Calculated properties

According to DFT-LDA, monoclinic Co1 Ge4 Ir2 Pt1 Si4 (P2/m) (remark: doubtful: it includes the strain energy of another functional's geometry) has an alloy formation enthalpy from the R-3m parent compounds IrPtGe2Si2 and IrCoGe2Si2 of 5.045 meV per atom.